Simulation summary

1. H2NiO2 (P-3m1), Cu substituting for Ni, 1 in 9: r2SCAN0 (remark: doubtful) calculated widest gap near the Fermi level 3.091 eV, calculated gap between filled and empty levels 3.091 eV, net spin moment of the cell 15 μB, largest spin moment on one atom 1.773 μB [experiment: H2NiO2 (P-3m1): optical gap = 3.7 eV (approximate, p-type, discharged electrode material, optical absorption)]
2. trigonal Ga5InN6 (#156), Pb_{Ga} (site 1 of 5), 1 in 15: HSE calculated widest gap near the Fermi level 0.541 eV, calculated gap between filled and empty levels 0.000 eV